compound  symmetry  system  theory  remark  result
tin oxide SnO  -  two-dimensional crystal, uniaxially strained in-plane by +1.5%, normal to a shortest lattice vector  PET-OMat-S (machine-learned potential)  -  energy relative to the unstrained cell -0.026 meV/atom; uniaxial stress, positive in tension 0.014 N/m
monoclinic O4SiTi  P2  -2.4% [010] uniaxial strain  PBEsol  -  energy relative to the unstrained cell 2.237 meV/atom; uniaxial stress, positive in tension -1.780 GPa
trigonal Cd2HgS2Se  P3m1  [0001], [11-20] shear strain component = +3%  Stillinger-Weber (force field)  -  energy relative to the unstrained cell 2.111 meV/atom; shear stress 0.868 GPa
8H-SZn  -  +2% biaxial strain parallel to (0001)  SevenNet-l3i5 (machine-learned potential)  -  energy relative to the unstrained cell 6.795 meV/atom; mean in-plane stress, positive in tension 2.606 GPa
rhombohedral hafnium titanium nitride Hf3Ti2N5  R-3m  -1% [0001] uniaxial strain  PET-OMAD-S (machine-learned potential)  -  energy relative to the unstrained cell 0.856 meV/atom; uniaxial stress, positive in tension -2.630 GPa
Ge3Si  C2/m  -3% biaxial strain in the (001) plane, other dimensions held  GFN1-xTB (tight binding)  -  energy relative to the unstrained cell 24.75 meV/atom; mean in-plane stress, positive in tension -5.983 GPa
zinc-blende AlP  F-43m  +2% biaxial strain parallel to (001)  r2SCAN  -  energy relative to the unstrained cell 6.706 meV/atom; mean in-plane stress, positive in tension 2.633 GPa
monoclinic magnesium zinc oxide MgZnO2  Cm  +2% biaxial strain parallel to (100)  PET-MAD-S 1.6 (machine-learned potential)  -  energy relative to the unstrained cell 5.287 meV/atom; mean in-plane stress, positive in tension 3.405 GPa
FeB-type HfSi  Pnma  +1.2% biaxial strain parallel to (100)  PET-OMat-S (machine-learned potential)  -  energy relative to the unstrained cell 4.100 meV/atom; mean in-plane stress, positive in tension 3.122 GPa
Ti3CN2  Immm  +1.2% biaxial strain in the (010) plane  GFN1-xTB (tight binding)  -  energy relative to the unstrained cell 3.647 meV/atom; mean in-plane stress, positive in tension 4.720 GPa
tetragonal magnesium chromium oxide MgCr2O4  I41/amd  +3% biaxial strain parallel to (001)  rigid-ion Morse (force field)  doubtful  energy relative to the unstrained cell 11.96 meV/atom; mean in-plane stress, positive in tension 5.856 GPa
trigonal Ge2Si  P3m1  -1% [11-20] uniaxial strain  r2SCAN  -  energy relative to the unstrained cell 1.183 meV/atom; uniaxial stress, positive in tension -1.579 GPa
orthorhombic cadmium zinc telluride Cd4ZnTe5  Imm2  ε_biax = -3% in the (001) plane, all other strains zero  PET-OMAD-S (machine-learned potential)  -  energy relative to the unstrained cell 17.80 meV/atom; mean in-plane stress, positive in tension -3.083 GPa
rhombohedral magnesium zinc oxide Mg2Zn3O5  R3m  +0.8% biaxial strain parallel to (0001)  rigid-ion Morse (force field)  -  energy relative to the unstrained cell 1.118 meV/atom; mean in-plane stress, positive in tension 1.876 GPa
orthorhombic gallium aluminum phosphide GaAlP2  Pmn21  +1.5% biaxial strain parallel to (001)  PET-OMAD-S+D3(BJ) (machine-learned potential)  -  energy relative to the unstrained cell 3.235 meV/atom; mean in-plane stress, positive in tension 1.732 GPa
rhombohedral magnesium indium aluminum oxide MgInAlO4  R3m  +1% [1-100] uniaxial strain  MACE-MPA-0 (machine-learned potential)  -  energy relative to the unstrained cell 0.577 meV/atom; uniaxial stress, positive in tension 1.607 GPa
monoclinic AsNb2P3  Cm  uniaxial [001] strain of -2.25%, laterally clamped  PBEsol  -  energy relative to the unstrained cell 8.116 meV/atom; uniaxial stress, positive in tension -6.962 GPa
monoclinic GeSi3  P2/m  +1.6% biaxial strain parallel to (001)  GFN1-xTB (tight binding)  -  energy relative to the unstrained cell 5.639 meV/atom; mean in-plane stress, positive in tension 2.448 GPa
GeSi15  Amm2  +1.5% biaxial strain in the (010) plane, other dimensions held  Tersoff (force field)  -  energy relative to the unstrained cell 6.192 meV/atom; mean in-plane stress, positive in tension 3.223 GPa
ScAlO3  R3c  +3% biaxial strain in the (0001) plane, other dimensions held  SevenNet-0 (machine-learned potential)  -  energy relative to the unstrained cell 27.40 meV/atom; mean in-plane stress, positive in tension 13.75 GPa
orthorhombic Ag2BrCl  Imma  +2.4% biaxial strain parallel to (001)  GFN1-xTB (tight binding)  -  energy relative to the unstrained cell 3.631 meV/atom; mean in-plane stress, positive in tension 1.028 GPa
rhombohedral titanium chromium carbide TiCrC2  R-3m  ε_biax = +1.5% in the (11-20) plane, all other strains zero  PET-OMAD-S (machine-learned potential)  -  energy relative to the unstrained cell 8.411 meV/atom; mean in-plane stress, positive in tension 9.980 GPa
zinc-blende InSb  F-43m  +2% [001] uniaxial strain  PET-OMat-S (machine-learned potential)  -  energy relative to the unstrained cell 1.271 meV/atom; uniaxial stress, positive in tension 0.558 GPa
trigonal Hg2S7SeZn6  P3m1  -2% biaxial strain parallel to (11-20)  Stillinger-Weber (force field)  -  energy relative to the unstrained cell 7.206 meV/atom; mean in-plane stress, positive in tension -2.764 GPa